Computed values

| crystal | system | method | remark | result |
|---|---|---|---|---|
| Si(111):H with one H per top Si | etch step (*Si)2Si(OH)2 + HF(g) → (*Si)SiF(OH)2 + *SiH (HF breaking the Si-Si back bond; once the site has reacted with 1 H2O), 1.15 nm² surface cell | transition-state theory on ωB97M-V//r2SCAN+rVV10 with a CCSD(T) cluster correction | r2SCAN+rVV10 missed its lab check on barriers | base-10 logarithm of the forward rate per unoccupied site in s⁻¹, from the gas at 1 Torr, 25 °C -20.4; base-10 logarithm of the forward rate per unoccupied site in s⁻¹, from the gas at 1 Torr, 250 °C -10.7; base-10 logarithm of the forward rate per unoccupied site in s⁻¹, from the gas at 1 Torr, 600 °C -5.3; log10 of the rate constant (s⁻¹) from the adsorbed state at 25 °C -17.0; log10 of the rate constant (s⁻¹) from the adsorbed state at 250 °C -4.4; log10 of the rate constant (s⁻¹) from the adsorbed state at 600 °C 2.4 |
| OH-terminated amorphous SiO2 (4.1 OH nm⁻²) | etch step (*O)3SiF + Cl2(g) → (*O)2SiClF + *OCl (Cl2 breaking the Si-O back bond), at the silicon atom that originally has one 1.58 Å Si-F bond and 1.60, 1.61 and 1.63 Å Si-O bonds, losing the 1.63 Å bond, 1.45 nm² per cell | transition-state theory on RPBE//r2SCAN+rVV10 | r2SCAN+rVV10 missed its lab check on barriers; a lower path may exist; one patch of a glass that a learned potential made; one site of one small amorphous model; the reference surface relaxed to a lower form; the surface is metastable, as it has a lower form | log10 of the forward rate per vacant site (s⁻¹) from the gas at a reactant partial pressure of 1 Torr and 25 °C -51.1; log10 of the forward rate per vacant site (s⁻¹) from the gas at a reactant partial pressure of 1 Torr and 250 °C -28.0; log10 of the forward rate per vacant site (s⁻¹) from the gas at a reactant partial pressure of 1 Torr and 600 °C -15.7 |